Computed values

r²SCAN+rVV10 run on non-crystalline Al2O3 with 7.2 surface OH groups per square nanometer, reaction WF6 → WF5* + F*, 1.11 nm² of surface per supercell (remark: one patch of a glass that a learned potential made; other bonds change too; the slab has a lower form) finished: length of the new W-O bond in the product = 1.76 angstrom, length of the new F-Al bond in the product = 1.85 angstrom
r²SCAN+rVV10 run on non-crystalline SiO2 bearing 4.1 surface OH groups per nm², reaction O-H* + WF6 → O-WF5* + HF (first ligand exchange), simulation box cross-sectional area: 1.45 nm2 (remark: one patch of a glass that a learned potential made) finished: length of the newly formed W–O bond in the product = 1.87 angstrom
r²SCAN+rVV10 run on disordered RuO2 adlayer on Ru(0001) with surface OH coverage of 3.8 per nm² (model of native RuOx on Ru), reaction O-H* + WF6 → O-WF5* + HF, 1.57 nm² of surface per supercell (remark: one patch of a glass that a learned potential made; other bonds change too) finished: length of the new W-O bond in the product = 1.82 angstrom